Crystal  System  Functional  Remark  Principal ¹⁷⁷Hf hyperfine value (smallest in size) [MHz]  Principal ¹⁷⁷Hf hyperfine value (middle in size) [MHz]  Principal ¹⁷⁷Hf hyperfine value (largest in size) [MHz]
monoclinic hafnium oxide  complex formed by In substituting for Hf and interstitial Li, charge -1, spin 1/2, about C1 symmetry, nucleus: Hf with 7 O at 2.07 to 2.24 Å and 1 Li at 2.53 Å, with the most spin  DFT-HSE06  hardly checked against measurements for such a metal; this charge is never the stable one; the orbital term is left out, and may be large; the isotropic part lacks core polarization  -12.5  -30.3  -41.7